formula & space group & system & method & remark & result \\
\hline
4H-SiC & P6$_3$mc & As–B defect pair (As$_{Si}$–B$_{C}$), 4H polytype, charge +1, spin 1/2, on the quasi-cubic site of C and the quasi-cubic site of Si, about C1 symmetry, nucleus: Si with 4 C at 1.88 to 1.90 Å, 4.75 Å from the atom with the most spin & r²SCAN on HSE06 geometries & probably depends on the cell's size & N↑ − N↓ in the atom's Voronoi cell 0.010 electrons \\
cubic GaP & - & Te–vacancy defect pair (Te$_{P}$–V$_{Ga}$), charge -1, spin 1/2, about Cs symmetry, nucleus: P with 3 Ga at 2.31 to 2.33 Å, 3.73 Å from the atom with the most spin, mean of 2 alike & HSE06 & - & N↑ − N↓ in the atom's Voronoi cell 0.031 electrons; site-projected net spin of s character (PAW sphere) 0.003 electrons; net p-electron spin within the atom's projector augmented-wave sphere 0.017 electrons \\
wurtzite GaN & - & Ag-on-Ga substitution (Ag$_{Ga}$), charge +1, spin 3/2, about C3v symmetry, nucleus: Ag with 4 N at 2.14 Å, part of the defect and with the most spin & PBEsol on HSE06 geometries & - & N↑ − N↓ in the atom's Voronoi cell 0.554 electrons \\
α-Al$_2$O$_3$ & - & Mg–N defect pair (Mg$_{Al}$–N$_{O}$), charge 0, spin 1, about C1 symmetry, nucleus: O with 3 Al at 1.83 to 1.94 Å and 1 Mg at 2.07 Å, 2.7 Å from the atom with the most spin & r²SCAN on HSE06 geometries & - & N↑ − N↓ in the atom's Voronoi cell 0.061 electrons \\
monoclinic HfO$_2$ & P2$_1$/c & C–W defect pair (C$_{O}$–W$_{Hf}$), charge +1, spin 1/2, on the O site with 4 Hf at a mean 2.20 Å, about C1 symmetry, nucleus: W with 6 O at 1.89 to 2.25 Å and 1 C at 1.91 Å, part of the defect, 1.91 Å from the atom with the most spin & PBEsol on HSE06 geometries & this charge is never the stable one & N↑ − N↓ in the atom's Voronoi cell 0.007 electrons \\
hexagonal La2O3 & P-3m1 & N on O's site next to Si on La's site, charge +1, spin 1/2, on the O site with 6 La at a mean 2.73 Å, about Cs symmetry, nucleus: La with 6 O at 2.37 to 2.68 Å and 1 N at 2.69 Å, 2.69 Å from the atom with the most spin, mean of 2 alike & PBEsol on HSE06 geometries & this charge is never the stable one & N↑ − N↓ in the atom's Voronoi cell -0.001 electrons \\
diamond cubic Si & Fd$\bar{3}$m & substitutional S impurity (S$_{Si}$), charge +1, spin 1/2, about Td symmetry, nucleus: Si with 4 Si at 2.35 to 2.37 Å, 3.77 Å from the atom with the most spin, mean of 12 alike & HSE06 & - & N↑ − N↓ in the atom's Voronoi cell 0.009 electrons; site-projected net spin of s character (PAW sphere) 0.001 electrons; net p-electron spin within the atom's projector augmented-wave sphere 0.001 electrons; d-orbital spin population in the atom's PAW sphere 0.001 electrons \\
Si2N2O & Cmc21 & Sc on Si's site, charge 0, spin 1/2, about C1 symmetry, nucleus: Sc with 1 O at 1.87 Å and 4 N at 1.98 to 2.86 Å, part of the defect, 2.19 Å from the atom with the most spin & PBEsol on HSE06 geometries & - & N↑ − N↓ in the atom's Voronoi cell -0.009 electrons \\
hafnon (HfSiO$_4$) & - & Y-on-Hf substitution (Y$_{Hf}$), charge 0, spin 1/2, about C1 symmetry, nucleus: Si with 4 O at 1.61 to 1.66 Å, 2.91 Å from the atom with the most spin & DD-PBE0 on HSE06 geometries & the defect's images may have set the spin's place & N↑ − N↓ in the atom's Voronoi cell -0.004 electrons \\
wurtzite AlN & - & Si–Ti defect pair (Si$_{Al}$–Ti$_{Al}$), charge +1, spin 1/2, about C1 symmetry, nucleus: Ti with 4 N at 1.95 to 2.06 Å, part of the defect and with the most spin & PBEsol on HSE06 geometries & - & N↑ − N↓ in the atom's Voronoi cell 0.793 electrons \\
β-Si$_3$N$_4$ & - & Al–Ti defect pair (Al$_{Si}$–Ti$_{Si}$), charge 0, spin 1/2, about C1 symmetry, nucleus: Si with 4 N at 1.73 to 1.74 Å, 3.34 Å from the atom with the most spin & DD-PBE0 on HSE06 geometries & - & N↑ − N↓ in the atom's Voronoi cell 0.000 electrons \\
alpha-quartz SiO$_2$ & - & C–K defect pair (C$_{O}$–K$_{i}$), charge 0, spin 1/2, about C1 symmetry, nucleus: Si with 3 O at 1.61 to 1.65 Å and 1 C at 1.84 Å, part of the defect, 1.84 Å from the atom with the most spin & HSE06 & - & N↑ − N↓ in the atom's Voronoi cell 0.022 electrons; site-projected net spin of s character (PAW sphere) -0.005 electrons; net p-electron spin within the atom's projector augmented-wave sphere -0.003 electrons; d-orbital spin population in the atom's PAW sphere 0.009 electrons \\
diamond (C) & - & Sn–vacancy pair (Sn$_{C}$–V$_{C}$), charge +1, spin 1/2, about C2h symmetry, nucleus: C with 4 C at 1.51 to 1.55 Å, 1.51 Å from the atom with the most spin, mean of 2 alike & r²SCAN on HSE06 geometries & - & N↑ − N↓ in the atom's Voronoi cell -0.001 electrons \\
rutile SnO$_2$ & P4$_2$/mnm & S-on-O substitution (S$_{O}$), charge +1, spin 1/2, about C2v symmetry, nucleus: Sn with 6 O at 2.04 to 2.08 Å, 4.85 Å from the atom with the most spin, mean of 4 alike & r²SCAN on HSE06 geometries & this charge is never the stable one & N↑ − N↓ in the atom's Voronoi cell 0.000 electrons \\
monoclinic ZrO$_2$ & P2$_1$/c & C–Y defect pair (C$_{O}$–Y$_{Zr}$), charge 0, spin 1/2, on the O site with 3 Zr at a mean 2.09 Å, about C1 symmetry, nucleus: Y with 6 O at 2.17 to 2.36 Å and 1 C at 2.87 Å, part of the defect, 2.87 Å from the atom with the most spin & HSE06 & - & N↑ − N↓ in the atom's Voronoi cell 0.002 electrons; net p-electron spin within the atom's projector augmented-wave sphere -0.001 electrons; d-orbital spin population in the atom's PAW sphere 0.001 electrons; f component of the site's PAW-sphere spin magnetisation 0.001 electrons \\
anatase TiO$_2$ & I4$_1$/amd & F–Y defect pair (F$_{O}$–Y$_{Ti}$), charge +1, spin 1/2, about C2v symmetry, nucleus: Y with 5 O at 2.14 to 2.33 Å and 1 F at 2.22 Å, part of the defect, 2.33 Å from the atom with the most spin & r²SCAN on HSE06 geometries & a lower, rearranged state exists & N↑ − N↓ in the atom's Voronoi cell -0.002 electrons \\